With DFT (PBE), we obtain for Ag$_2$TaNbO$_6$ (C2) a directional harmonic mean hole mass ⟨1/m$_h$*⟩⁻¹ of 1.421 m₀.

With DFT (PBE), we obtain for InGa2Al3As6 (P1) a directional harmonic mean hole mass ⟨1/m$_h$*⟩⁻¹ of 0.138 m₀.

Calculations on Cd$_2$HfSnO$_6$ (R3) with AM05 yield a directional harmonic mean hole mass ⟨1/m$_h$*⟩⁻¹ of 2.409 m₀.

Calculations on In$_2$GaAlO$_6$ (Cm) with DFT (PBE) (remark: doubtful) yield a directional harmonic mean hole mass ⟨1/m$_h$*⟩⁻¹ of 3.572 m₀.

Calculations on SnGe$_2$Se$_2$Te (P3m1) with optB88-vdW (remark: doubtful) yield a directional harmonic mean hole mass ⟨1/m$_h$*⟩⁻¹ of 0.241 m₀.

Calculations on HfZrGe$_2$O$_8$ (I-4) with DFT (PBE) (remark: doubtful) yield a directional harmonic mean hole mass ⟨1/m$_h$*⟩⁻¹ of 1.473 m₀.

With DFT-LDA, we obtain for SnHfGeSiO$_8$ (P2) (remark: doubtful) a directional harmonic mean hole mass ⟨1/m$_h$*⟩⁻¹ of 2.083 m₀.

With DFT (PBEsol), we obtain for MgTiO$_3$ (C2/m) a directional harmonic mean hole mass ⟨1/m$_h$*⟩⁻¹ of 2.157 m₀, a Hill-averaged shear modulus G$_H$ of 68.26 GPa, a VRH Young's modulus of 179.2 GPa, a Poisson's ratio (Voigt–Reuss–Hill average) of 0.312 and an isotropic aggregate V$_P$ of 8.079 km/s. In the lab, MgTiO3 (ilmenite structure, R-3) shows a longitudinal speed of sound of 8.38 km/s (polycrystal).

Calculations on Ca$_{12}$N$_4$As$_3$P (Pm) with DFT (PBEsol) yield a directional harmonic mean hole mass ⟨1/m$_h$*⟩⁻¹ of 0.293 m₀ and an excess enthalpy over a mechanical mixture of Pnma Ca$_3$NAs and Pnma Ca$_3$NP of 1.732 meV per atom.

Calculations on CdSnO$_3$ (C2/m) with DFT (PBE) (remark: doubtful) yield a directional harmonic mean hole mass ⟨1/m$_h$*⟩⁻¹ of 2.074 m₀.

With DFT-LDA, we obtain for Mg$_2$GeSnN$_4$ (Pc) a directional harmonic mean hole mass ⟨1/m$_h$*⟩⁻¹ of 0.489 m₀.

Calculations on a sheet of SnZnSe2 (R3m) (1 layer) with rev-vdW-DF2 yield a directional harmonic mean hole mass ⟨1/m$_h$*⟩⁻¹ of 0.229 m₀.

Calculations on Lu$_3$AlO$_6$ (Cm) with DFT (PBEsol) (remark: doubtful) yield a directional harmonic mean hole mass ⟨1/m$_h$*⟩⁻¹ of 1.201 m₀.

Calculations on Sr$_2$ScVO$_6$ (I4/m) with DFT (PBEsol) (remark: doubtful) yield a directional harmonic mean hole mass ⟨1/m$_h$*⟩⁻¹ of 1.683 m₀, a Hill-averaged shear modulus G$_H$ of 69.66 GPa, a VRH Young's modulus of 183.4 GPa, a second-order elastic constant C$_{44}$ of 42.54 GPa, a Poisson's ratio (Voigt–Reuss–Hill average) of 0.317 and an isotropic aggregate V$_P$ of 7.168 km/s.

With DFT (PBE), we obtain for ScInSi2O7 (C2) a directional harmonic mean hole mass ⟨1/m$_h$*⟩⁻¹ of 2.414 m₀, a Hill-averaged shear modulus G$_H$ of 65.77 GPa, a VRH Young's modulus of 172.7 GPa, a maximum phonon frequency at Γ (simulation cell) of 1107 1/cm, a Poisson's ratio (Voigt–Reuss–Hill average) of 0.313 and an isotropic aggregate V$_P$ of 7.697 km/s.

With r²SCAN+rVV10, we obtain for a 2D sheet of BiSbSeTe$_2$ (R3m) (2 layers thick) a directional harmonic mean hole mass ⟨1/m$_h$*⟩⁻¹ of 0.895 m₀.

Calculations on Pb$_3$SnI$_8$ (P2/m) with r²SCAN+D3(BJ) yield a directional harmonic mean hole mass ⟨1/m$_h$*⟩⁻¹ of 1.139 m₀.

Calculations on monoclinic InGaAl2P3As (Cm, no. 8) with r2SCAN meta-GGA yield a directional harmonic mean hole mass ⟨1/m$_h$*⟩⁻¹ of 0.253 m₀ and a maximum phonon frequency at Γ (simulation cell) of 419.7 1/cm.

With DFT (PBE), we obtain for In$_2$SiGeO$_7$ (Cm) (remark: doubtful) a directional harmonic mean hole mass ⟨1/m$_h$*⟩⁻¹ of 2.324 m₀.

Calculations on α-CsPbI$_3$ (Pm-3m) with r2SCAN meta-GGA yield a directional harmonic mean hole mass ⟨1/m$_h$*⟩⁻¹ of 0.155 m₀.

With DFT (PBEsol), we obtain for Cs$_2$SrPbF$_6$ (Fm-3m) a directional harmonic mean hole mass ⟨1/m$_h$*⟩⁻¹ of 1.082 m₀, a Hill-averaged shear modulus G$_H$ of 20.01 GPa, a VRH Young's modulus of 52.46 GPa, a maximum phonon frequency at Γ (simulation cell) of 448.1 1/cm, a Poisson's ratio (Voigt–Reuss–Hill average) of 0.311 and an isotropic aggregate V$_P$ of 3.756 km/s.

With optB88-vdW, we obtain for a sheet of CdH2O2 (P-3m1) (4 layers) (remark: doubtful) a directional harmonic mean hole mass ⟨1/m$_h$*⟩⁻¹ of 1.087 m₀.

With DFT (PBE), we obtain for NaLiH4N2 (Fdd2) a directional harmonic mean hole mass ⟨1/m$_h$*⟩⁻¹ of 1.207 m₀.

Calculations on InGaO$_3$ (R32) with DFT (PBE) (remark: doubtful) yield a directional harmonic mean hole mass ⟨1/m$_h$*⟩⁻¹ of 2.543 m₀.

With r2SCAN meta-GGA, we obtain for Sc$_5$Ga$_3$O$_{12}$ (R3) (remark: doubtful) a directional harmonic mean hole mass ⟨1/m$_h$*⟩⁻¹ of 1.290 m₀.

Calculations on a 2D sheet of BiSbS$_3$ (Cm) (number of layers: 1) with PBE+D3(BJ) yield a directional harmonic mean hole mass ⟨1/m$_h$*⟩⁻¹ of 1.438 m₀.

With r²SCAN+D3(BJ), we obtain for stibnite-type Bi$_2$S$_3$ a directional harmonic mean hole mass ⟨1/m$_h$*⟩⁻¹ of 1.415 m₀.

Calculations on Cd$_3$HgSTe$_3$ (R3m) with DFT (PBEsol) (remark: doubtful: the gap is so narrow that the bands may be inverted) yield a directional harmonic mean hole mass ⟨1/m$_h$*⟩⁻¹ of 0.076 m₀.

Calculations on PbCdTe$_2$ (R3m) with GLLB-SC yield a directional harmonic mean hole mass ⟨1/m$_h$*⟩⁻¹ of 0.462 m₀.

Calculations on CdZn3S3O (Amm2) with PBE+U yield a directional harmonic mean hole mass ⟨1/m$_h$*⟩⁻¹ of 0.389 m₀.

Calculations on a 2D sheet of W$_2$S$_3$Se (Pm) (2 layers thick) with r²SCAN+rVV10 yield a directional harmonic mean hole mass ⟨1/m$_h$*⟩⁻¹ of 1.017 m₀.

Calculations on a 2D sheet of CaCdI$_4$ (P2/m) (2 layers thick) with PBE+D3(BJ) (remark: doubtful) yield a directional harmonic mean hole mass ⟨1/m$_h$*⟩⁻¹ of 0.827 m₀.